First-principles data

formula & case & theory & remark & electronic energy of the singlet state with respect to the triplet state [eV] \\
\hline
gaseous Ni(OH)(dmamp) & name: (1-dimethylamino-2-methyl-2-propoxo)(hydroxo)nickel & ωB97M-V//ωB97X-D3(BJ) & the singlet is spin-contaminated, so the true gap is probably about twice this & 0.51 \\